Calculated properties

When Hg₂GeSiAs₄ (I4̄, tetragonal) (-1% uniaxial strain along [001]) is calculated with DFT-r2SCAN, the lattice constant a is 5.962 Å, the c-axis length is 11.10 Å, the density is 6.745 g cm⁻³, the average nearest-neighbor distance is 2.450 Å, the shortest bond length from Ge to its first coordination sphere is 2.451 Å and the maximum first-shell bond length around germanium is 2.451 Å.

We ran MS-PBEl on Ti2Ni3Al (P4/mmm) and found that its E_f is -0.49 eV atom⁻¹.

When ZrPt₂O₆ (P3̄1m, trigonal) is calculated with BLYP, the E_f is -1.63 eV atom⁻¹.

When IrPtCuGa (F4̄3m, cubic) is calculated with DFT-PBEsol, the V/N is 13.4 Å³/atom.